At the HSE level, an Ir<sub>Hf</sub> center in monoclinic HfO<sub>2</sub> (charge -2, spin 1/2, about C1 symmetry, nucleus: O with 1 Ir at 1.93 Å and 2 Hf at 2.01 to 2.12 Å, 1.93 Å from the atom with the most spin) (remark: this charge is never the stable one) shows a principal component of A(¹⁷O) with the smallest absolute value of 10.3 MHz, an intermediate-magnitude principal value of the ¹⁷O hyperfine tensor of 12.8 MHz, a principal component of A(¹⁷O) with the largest absolute value of -33.8 MHz and a core-polarisation term of the isotropic ¹⁷O HFCC of 11.0 MHz.